Simulation summary

Calculations on a ferroelectric o-phase (Pca21) Hf₀.₅Zr₀.₅O₂ (001) layer between two grounded Mo (110) contacts (8 cation planes thick, ordered alloy, bcc Mo strained to fit the film, abrupt single-domain model, polarization counted from cubic fluorite, with Sc in place of all the outermost cations and 1/2 O removed for each outermost cation at its top interface) with PBEsol with a finer k-mesh on r2SCAN+rVV10 geometries (remark: not checked against measurements) yield an energy per unit area for upward polarization relative to downward of -0.57 J m⁻².